[rev-vdW-DF2] surface reaction MoF(a) → Mo(a) + F(a) over Si-terminated Mo3Si(110) precovered by Si at 14.8 per nm², 1.35 nm² surface supercell (remark: this method missed its lab check on clean surfaces' barriers; the layer has a lower arrangement that the search missed; the barrier may be too high, as the path starts above the reactants' lowest state; the saddle has no imaginary mode on a rigid slab; the surface itself rearranges; a lower path, on which other bonds change too, may exist): ΔE_a,app (covered − clean), with gas-phase reference states = -0.57 eV
[GGA-PBEsol] palladium cluster containing 2 atoms, supported on titanium(0001), most favorable lying-down configuration (remark: the program warned about an electronic state; the slab's magnetism may be an artefact): shortest intracluster Pd–Pd distance = 2.90 Å, minimum distance to surface Ti atoms = 2.46 Å, cluster-projected net spin moment, Hirshfeld scheme = 0.0 μB, cluster–support adhesion energy, E_adh (gas-phase cluster fixed in the adsorbed geometry as reference, positive for binding) = 9.84 eV
[HSE] HfSiO4 (I41/amd), Y on Hf's site, charge 0, spin 1/2, about C1 symmetry, nucleus: Si with 4 O at 1.61 to 1.66 Å, 2.91 Å from the atom with the most spin (remark: the defect's images may have set the spin's place; the isotropic part lacks core polarization): isotropic hyperfine constant a(²⁹Si) = 12.8 MHz, anisotropic part b of the silicon-29 hyperfine interaction (where A∥ = a + 2b) = -0.55 MHz
[RPBE//rev-vdW-DF2] reaction MoH2Cp2* → MoH2(cyclo[CCHCHCHCH])(Cp)* + H* on Si-terminated tetragonal MoSi2(112) precovered with 3.0 (Cp) per nm², 1.65 nm² surface supercell (remark: the search may have missed a lower arrangement of the layer): apparent activation energy relative to the gas-phase reactant = 2.91 eV